Crystal; Symmetry; System; Method; Remark; Result
Si; Fd3̄m; interstitial gallium atom at a pure-edge Lomer dislocation, Burgers vector 1/2⟨110⟩, line along ⟨110⟩, glide plane (001), core structure: 5/7 ring, one defect per 15.4 Å of line; HSE06 on r2SCAN geometries; "the same calculation in r2SCAN missed its lab check; the crystal between the cell's cores is strongly sheared"; "defect–dislocation interaction energy, attraction counted as positive, Fermi energy 0.23 eV above the valence band edge 1.49 eV; defect–dislocation interaction energy, attraction counted as positive, Fermi energy 0.93 eV above the valence band edge 1.93 eV"
AsGa; F4̄3m; interstitial Ni at the core of the pure-edge Lomer dislocation with As core atoms, Burgers vector 1/2⟨110⟩, line along ⟨110⟩, glide plane (001), core structure: 5/7 ring, one defect per 16.0 Å of line; HSE06 on r2SCAN geometries; "the same calculation in r2SCAN missed its lab check in Si; the crystal between the cell's cores is strongly sheared"; Eb to the dislocation (q = 0, Eb > 0 attractive) 0.56 eV
CSi; P6₃mc; Sn_Si at the Si core of the vacancy-type Frank partial dislocation, 4H, 1/4[0001] Burgers vector, ⟨11-20⟩ line, (0001) fault, lowest core configuration found, one defect per 12.3 Å of dislocation line; r²SCAN; this method missed its lab check in Si; Eb to the dislocation (q = 0, Eb > 0 attractive) 1.38 eV
InP; F4̄3m; Ni_In at the In core of the 30° Shockley partial dislocation, Burgers vector 1/6⟨112⟩, line along ⟨110⟩, glide plane (111), core structure: glide set, with its core atoms paired along the line, one defect per 16.7 Å of line; dielectric-dependent r2SCAN hybrid on r2SCAN geometries; the same calculation in r2SCAN missed its lab check in Si; binding energy to the dislocation, positive if they attract, Fermi level 65% of the way up the gap, charge 0 at the core and -1 in the bulk 0.59 eV